{"compound": "Zr3Fe2Cu2P4", "space_group": "P-3m1", "method": "r²SCAN", "average atomic basin volume of zirconium from Bader analysis [Å3]": 13.7, "average atomic basin volume of iron from Bader analysis [Å3]": 11.8, "average atomic basin volume of copper from Bader analysis [Å3]": 12.8, "average atomic basin volume of phosphorus from Bader analysis [Å3]": 18.6}